Simulation summary

PBEsol predicts that monoclinic Lu₂Y₂O₃S₃ (space group Pm) has a mixing energy relative to Y₄O₃S₃ and Lu₄O₃S₃ in the Pm structure of 3.534 meV per atom.